DFT results

Calculations on Mo(CH2CHCH2)(ads) on Mo(110) with rev-vdW-DF2 yield a shortest bond from adsorbate Mo to surface Mo of 2.39 Å, a shortest bond from adsorbate C to surface Mo of 2.14 Å, a shortest bond from adsorbate H to surface Mo of 2.14 Å, a longest C-H bond length within the adsorbate of 1.14 Å, a Mo-C bond length within the adsorbate of 2.47 Å and a longest C-C bond length within the adsorbate of 1.49 Å.